First-principles data

| compound | symmetry | functional | me* (DOS) [m0] | effective density of states in the conduction band at 300 K [cm^-3] | CB1–CB2 separation [eV] | mh* [m0] | mdh* [m0] | effective density of states in the valence band at 300 K [cm^-3] |
|---|---|---|---|---|---|---|---|---|
| Sr2CdAsP | Cmc21 | r²SCAN+rVV10 | 0.17 | 1.8e+18 | 0.71 | 0.49 | 0.63 | 1.2e+19 |